Si$_2$CGe (Pmn2$_1$, #31), +1.5% biaxial strain in (001), no Poisson relaxation
functional: DFT (PBE)
density of states within about 0.2 eV of the Fermi level: 0.116 states/eV per atom

Nb$_3$WC$_4$ (niobium tungsten carbide) (Pm$\bar{3}$m, #221)
functional: revPBE
remark: doubtful
density of states within about 0.2 eV of the Fermi level: 0.384 states/eV per atom

Ti4Cu5Ni (P4/mmm), on the lattice of Ti4Co5Ni
functional: DFT-LDA
remark: doubtful
density of states within about 0.2 eV of the Fermi level: 1.409 states/eV per atom
largest spin moment on one atom: 0.001 μB

TiPb$_2$NbO$_6$ (titanium lead niobium oxide) (Pmm2, #25)
functional: MS2
density of states within about 0.2 eV of the Fermi level: 0.266 states/eV per atom